First-principles data

gaseous Si(NCO), name: (isocyanato)silicon; ωB97X-D3(BJ); Si–N distance: 1.709 Å
the second transition state in the aqueous cleavage of the Si-N bond of SiF3-N(SiH3)2 (a cluster model of silicon nitride) by HF with H3O⁺, 3 further explicit waters, etchant at 1 mol/L, its parts already together, associative path; at this point: H transfer; B3LYP-D4/C-PCM; r(Si–N_leaving): 1.801 Å; modulus of the imaginary frequency ωi: 1033 1/cm
1st TS of Si-N scission in SiCN wet etching (etchant H3PO4, water solvent, cluster model Si(NH2)3-N(CH3)SiH3), 3 further explicit waters, etchant at 1 mol/L, associative path; at this point: Si-O forms and H transfer; B3LYP-D4/C-PCM; r(Si–N_leaving): 1.701 Å; modulus of the imaginary frequency ωi: 81 1/cm; internuclear distance of the nascent Si–O bond: 2.505 Å; angle θ between the incipient bond and the bond to the leaving group (LG): 82 °
the second transition state in the aqueous cleavage of the Si-N bond of SiF3-N(SiH3)2 (a cluster model of silicon nitride) by H3PO4 with H3O⁺, 3 further explicit waters, etchant at 1 mol/L, its parts already together, associative path; at this point: H transfer; B3LYP-D4/C-PCM; r(Si–N_leaving): 1.797 Å; modulus of the imaginary frequency ωi: 1002 1/cm
intermediate of the Si(CH2SiH3)(OH)2-NHSiH3 + HF reaction (SiCN cluster model, Si–N cleavage, in water), 3 further explicit waters, etchant at 1 mol/L, associative path; at this point: adduct; B3LYP-D4/C-PCM; r(Si–N_leaving): 2.068 Å; new Si–F bond length: 1.712 Å; angle subtended at the central atom by the added group and the leaving group: 174 °
fourth transition state in the aqueous cleavage of the Si-N bond of Si(NH2)2F-NHSiH3 (a cluster model of silicon nitride) by HF2⁻, 2 further explicit waters, etchant at 1 mol/L, associative path; at this point: H transfer; B3LYP-D4/C-PCM; r(Si–N_leaving): 1.916 Å; modulus of the imaginary frequency ωi: 907 1/cm
third transition state in the aqueous cleavage of the Si-N bond of SiH(OH)2-NHSiH3 (a cluster model of silicon nitride) by F⁻, 3 further explicit waters, etchant at 1 mol/L, associative path; at this point: Si-N breaks and H transfer; B3LYP-D4/C-PCM; r(Si–N_leaving): 2.568 Å; modulus of the imaginary frequency ωi: 84 1/cm
gaseous Si(NH2)4; PBE0-D3(BJ); coordination bond length Si-N, central atom to ligand: 1.718 Å; IAO partial charge of the central Si atom: 1.55 e; atoms-in-molecules (AIM) charge of the central Si atom: 3.16 e
third intermediate in the aqueous cleavage of the Si-N bond of SiF3-NHSiH3 (a cluster model of silicon nitride) by F⁻ with NH4⁺, 3 further explicit waters, etchant at 1 mol/L, its parts already together, associative path; at this point: adduct; B3LYP-D4/C-PCM; r(Si–N_leaving): 1.970 Å; new Si–O bond length: 1.837 Å; angle subtended at the central atom by the added group and the leaving group: 86 °
the first intermediate in the aqueous cleavage of the Si-N bond of Si(NHSiH3)3-NH2 (a cluster model of silicon nitride) by NH2O⁻, 3 further explicit waters, etchant at 1 mol/L, associative path; at this point: adduct; B3LYP-D4/C-PCM; r(Si–N_leaving): 1.862 Å; new Si–O bond length: 1.830 Å; angle subtended at the central atom by the added group and the leaving group: 177 °
first intermediate in the aqueous cleavage of the Si-N bond of Si(NH2)3-NHSi(NH2)3 (a cluster model of silicon nitride) by F⁻, 3 further explicit waters, etchant at 1 mol/L, associative path; at this point: adduct; B3LYP-D4/C-PCM; r(Si–N_leaving): 1.750 Å; new Si–F bond length: 1.820 Å; angle subtended at the central atom by the added group and the leaving group: 87 °
sixth intermediate in the aqueous cleavage of the Si-N bond of Si(NH2)2(OH)-NHSiH3 (a cluster model of silicon nitride) by water (helped by H3PO4), 3 further explicit waters, etchant at 1 mol/L, associative path; at this point: adduct; B3LYP-D4/C-PCM; r(Si–N_leaving): 1.932 Å
the intermediate in the aqueous cleavage of the Si-N bond of Si(NH2)3-NHCH3 (a cluster model of SiCN) by water, 3 further explicit waters, in pure water, associative path; at this point: adduct; B3LYP-D4/C-PCM; r(Si–N_leaving): 2.116 Å; new Si–O bond length: 1.753 Å; angle subtended at the central atom by the added group and the leaving group: 176 °
gaseous Si(NMe2)3(SH); PBE0-D3(BJ); coordination bond length Si-N, central atom to ligand: 1.717 Å; coordination bond length Si-S, central atom to ligand: 2.162 Å; IAO partial charge of the central Si atom: 1.34 e; atoms-in-molecules (AIM) charge of the central Si atom: 3.06 e
second transition state in the aqueous cleavage of the Si-N bond of SiH3-NHSiH3 (a cluster model of hydrogen-rich nitride or polysilazane) by F⁻, 3 further explicit waters, etchant at 1 mol/L, associative path; at this point: H transfer; B3LYP-D4/C-PCM; r(Si–N_leaving): 1.982 Å; modulus of the imaginary frequency ωi: 819 1/cm
the fifth transition state in the aqueous cleavage of the Si-N bond of Si(NH2)F2-NH2 (a cluster model of silicon nitride) by HF with H3O⁺, 3 further explicit waters, etchant at 1 mol/L, its parts already together, associative path; at this point: Si-N breaks; B3LYP-D4/C-PCM; r(Si–N_leaving): 3.027 Å; modulus of the imaginary frequency ωi: 140 1/cm